DFT results

Compound; Case; Functional; Remark; Result
amorphous carbon-doped silicon oxide (SiCOH) with a methyl/Si molar ratio of two thirds (represented by Si27C18O45H54); reaction Si-CH3 + H2O → Si-OH + CH4 of one molecule with one Si-CH3 bond, single site chosen for a low-energy product: bond length 1.84 Å, Si under attack with 3 O and 1 C neighbors, departing C with 3 H and 1 Si neighbors and angles to the bond of 107°, 112° and 113°; r²SCAN+rVV10; "this method missed its lab check on reaction energies; the glass is a bond-switching model"; final-state energy relative to the free reactant molecule and pristine glass (by-product in the gas phase, negative if exoergic) -1.35 eV
Si* + WO2Cl2* → SiCl* + WO2Cl* on Si-terminated tetragonal WSi2(112); -; RPBE//rev-vdW-DF2; this method puts whole depositions too far uphill; reaction energy with each species adsorbed separately -0.48 eV